formula  symmetry  functional  colour CIELAB (L*)  colour CIELAB (a*)  colour CIELAB (b*)  colour CIELAB (C*)
Zr2TeSe2  Immm, no. 71  r2SCAN+rVV10  71  -5  7  8